DFT results

Crystal	System	Method	Remark	Areal density of contacts from the film's Zr to the electrode's Mo [per nm²]	Shortest length of contacts from the film's Zr to the electrode's Mo [Å]	Mean length of contacts from the film's Zr to the electrode's Mo [Å]
ferroelectric Pca2_1 Hf₀.₅Zr₀.₅O₂(001) film sandwiched between Mo(110) electrodes under short-circuit conditions	8 cation planes thick, ordered alloy, bcc Mo strained to fit the film, abrupt single-domain model, polarization counted from cubic fluorite, with 1/2 O added for each outermost cation at its top interface, polarized away from the top interface, at the interface that the polarization points toward	r²SCAN+rVV10	not checked against measurements; the film reconstructed here	13.9	2.79	3.18